DFT results

lanthanum palladium telluride (La<sub>2</sub>Pd<sub>2</sub>Te) (P4/mbm), (100) facet, 11.7 Å film by r2SCAN → density of states within about 0.2 eV of the Fermi level 0.431 states/eV per atom
K<sub>2</sub>YSbTe<sub>4</sub> (P2/m), neutral missing Y atom (v<sub>Y</sub>), 32-atom cell, from the pure elements by r2SCAN+rVV10 → defect formation energy 7.46 eV
cadmium zinc telluride (Cd<sub>4</sub>Zn<sub>3</sub>Te<sub>7</sub>) (R3m), Tl substitutional on Cd (Tl<sub>Cd</sub>) (site 1 of 4), 1 in 12 by WC → theoretical gap between filled and empty levels 0.000 eV
ZrNbCN (Pmm2), neutral missing Nb atom (v<sub>Nb</sub>) (next to 4 C and 2 N), 32-atom cell, from the pure elements by MS1 (remark: doubtful: it includes the strain energy of another functional's geometry) → defect formation energy 3.94 eV
Sc-Au-In compound Sc<sub>2</sub>Au<sub>3</sub>In (P-3m1), (10-10) facet, 8.2 Å film by mBEEF (remark: doubtful: it includes the strain energy of another functional's geometry) → surface energy 1.11 J/m²
1T-Ta<sub>2</sub>CS<sub>2</sub> (P-3m1) by r2SCAN+rVV10 → energy of formation -1.14 eV per atom
tantalum molybdenum carbide (Ta<sub>3</sub>MoC<sub>2</sub>) (P3m1), neutral Mo on the Ta site (Mo<sub>Ta</sub>) (site 1 of 3), 24-atom cell, from the pure elements by MS0 (remark: doubtful: it includes the strain energy of another functional's geometry) → defect formation energy 1.02 eV
AgPbAsS3 (P21/c) by r2SCAN → energy of formation -0.37 eV per atom